PW91 predicts that antifluorite sodium sulfide [Fm-3m] (+1.5% biaxial strain in the (110) plane) has an E(ε) − E(0) of 1.303 meV/atom and a mean in-plane stress σ∥ (positive = tensile) of 0.834 GPa.
PET-MAD-S 1.6 (machine-learned potential) predicts that zinc-blende BeS [F-43m] (+2.4% uniaxial strain along [111], other dimensions held) has an E(ε) − E(0) of 5.343 meV/atom and a uniaxial stress σ (positive in tension) of 4.801 GPa.
PET-OMAD-S (machine-learned potential) gives body-centered tetragonal indium (+1% biaxial strain in the (110) plane) (remark: doubtful) an E(ε) − E(0) of 0.002 meV/atom and a mean in-plane stress σ∥ (positive = tensile) of 0.132 GPa.
PBE gives Al2AsSb [P-4m2] (+2% biaxial strain in the (001) plane, other dimensions held) an E(ε) − E(0) of 8.450 meV/atom and a mean in-plane stress σ∥ (positive = tensile) of 2.374 GPa.
MEAM (force field) gives V [Im-3m] (+1% biaxial strain in the (001) plane, other dimensions held) an E(ε) − E(0) of 2.985 meV/atom and a mean in-plane stress σ∥ (positive = tensile) of 3.363 GPa.
PBEsol predicts that Mg2Si [Fm-3m] (+3% uniaxial strain along [001], other dimensions held) has an E(ε) − E(0) of 6.793 meV/atom and a uniaxial stress σ (positive in tension) of 3.371 GPa.
SevenNet-0 (machine-learned potential) predicts that CdO (cadmium oxide) [Fm-3m] (-1.5% biaxial strain in the (111) plane) has an E(ε) − E(0) of 3.717 meV/atom and a mean in-plane stress σ∥ (positive = tensile) of -2.925 GPa.
PBEsol gives alpha-gallium (+1% uniaxial strain along [100]) (remark: doubtful: the k-mesh, or the interpolation on it, may be too coarse) an E(ε) − E(0) of 0.224 meV/atom and a uniaxial stress σ (positive in tension) of 0.608 GPa.
PET-OMAD-S (machine-learned potential) predicts that B1 barium sulfide (+0.5% biaxial strain in the (001) plane) has an E(ε) − E(0) of 0.555 meV/atom and a mean in-plane stress σ∥ (positive = tensile) of 0.545 GPa.
PET-OMat-S (machine-learned potential) predicts that cubic strontium fluoride (-2.4% biaxial strain in the (001) plane) has an E(ε) − E(0) of 7.898 meV/atom and a mean in-plane stress σ∥ (positive = tensile) of -3.223 GPa.
PET-MAD-S 1.6 (machine-learned potential) predicts that zinc-blende GaSb [F-43m] (+2% biaxial strain in the (110) plane, other dimensions held) has an E(ε) − E(0) of 8.279 meV/atom and a mean in-plane stress σ∥ (positive = tensile) of 2.175 GPa.
MACE-MPA-0 (machine-learned potential) predicts that D022 vanadium trialuminide (+1% biaxial strain in the (001) plane) has an E(ε) − E(0) of 2.371 meV/atom and a mean in-plane stress σ∥ (positive = tensile) of 2.612 GPa.
PET-OMAD-S (machine-learned potential) predicts that AlBP2 [P-4m2] (+1% uniaxial strain along [100]) has an E(ε) − E(0) of 0.735 meV/atom and a uniaxial stress σ (positive in tension) of 1.575 GPa.
PBE gives ordered Sc0.5Ga0.5N [P3m1] (+3% biaxial strain in the (0001) plane) an E(ε) − E(0) of 15.43 meV/atom and a mean in-plane stress σ∥ (positive = tensile) of 5.925 GPa.
Stillinger-Weber (force field) gives sphalerite zinc telluride (-0.8% biaxial strain in the (001) plane) an E(ε) − E(0) of 0.781 meV/atom and a mean in-plane stress σ∥ (positive = tensile) of -0.552 GPa.
PBEsol gives marcasite-type FeSe2 [Pnnm] (+2% uniaxial strain along [001], other dimensions held) an E(ε) − E(0) of 4.897 meV/atom and a uniaxial stress σ (positive in tension) of 4.995 GPa.